With transition-state theory on rev-vdW-DF2//r²SCAN+rVV10 (no better than guessing on published processes), we obtain for the initial uptake of Mo(CO)6 with no inhibitor on pristine TiN(100) against an amorphous SiO₂ surface carrying 4.1 OH groups per nm² (p_precursor = 10 Pa) (remark: this method missed its lab check on sticking probabilities; first steps on ideal surfaces, not a film's selectivity; one patch of a glass that a learned potential made; the slab has a lower form; this approach missed its lab check on selectivity; uptake on TiN(100) may be too high) a decimal log of the ratio of uptake rates on TiN(100) and on SiO₂ at 150 °C of 11.5.